Calculated properties

Q: What does r2SCAN give for the (010) surface of Ba6Sb3O2 (space group C2/m)?
A: The surface energy is 0.35 J/m2.

Task: estimate the PBEsol result for monoclinic FeCoSi2 (space group #4).
Answer: formation energy -0.67 eV/atom

Task: estimate the r2SCAN result for a (10-12)-oriented hexagonal Ti2SiN surface (space group #194).
Answer: surface energy 2.14 J/m2

Q: What does r2SCAN give for orthorhombic Mg15ZrSi16O48 (space group #35)?
A: The net magnetic moment is 0.00 μB/atom.

Task: estimate the r2SCAN result for a (112)-oriented tetragonal Ta4NiB surface (space group #124) (spin-paired calculation).
Answer: surface energy 3.08 J/m2

Task: estimate the a hydrogen-like model (on r2SCAN's band mass) result for a N_Se center in wurtzite ZnSe (remark: a hydrogen-like estimate).
Answer: defect's acceptor level, above the valence-band top 0.11 eV and defect's deepest level, from the nearer band edge 0.11 eV

Q: What does r2SCAN give for Ta3AlC2 MAX phase?
A: The elongation of the equilibrium shape is 1.2, the flatness of the equilibrium shape is 1, the share of the equilibrium shape on its main form of face is 43 %, the mean surface energy of the equilibrium shape is 2.48 J/m², the formation energy of a 5 nm particle is -0.387 eV per atom and the sphericity of the equilibrium shape is 0.92.

Q: What does r2SCAN give for orthorhombic GdCoSi2 (space group #63)?
A: The net magnetic moment is 0.00 μB/atom.

Task: estimate the RPA, on RPBE's structures result for a (111)-oriented cubic Pd6Ag2S surface (space group #225) (sites: 1).
Answer: adsorption energy of H in the RPA -0.69 eV

Task: estimate the r2SCAN+U result for orthorhombic In11CrMo12O48 (space group #65).
Answer: bulk modulus 210 GPa

Q: What does r2SCAN give for Sm2Hf2O7 pyrochlore?
A: The shear modulus is 102 GPa and the Young's modulus is 259 GPa.

Task: estimate the r2SCAN result for monoclinic Co3Ni7 (space group #12) (remark: 71% if the elements aren't told apart).
Answer: share of the equilibrium shape on its main form of face 37 %